Simulation summary

LDA on r2SCAN+rVV10 geometries predicts that a free-standing (001) slab of polar orthorhombic (Pca21) HfO2 with 6 cation layers (polar axis along c, 1×2 supercell (52 Å²) with 2 OH⁻ adsorbed on the positive surface and 2 H⁺ on the negative surface, 1 Mg substituting for Hf and 1 oxygen vacancy, dopants in the outermost cation layer of the negative polar surface) (remark: the same calculation in r2SCAN+rVV10 missed its lab check; the doped film is only metastable with the dopants in the middle; includes a lasting rearrangement of the host with the dopants in the middle; includes a rearrangement of a face with the dopants in the middle) has a segregation energy relative to the film centre, negative if favourable of -0.839 eV per Mg.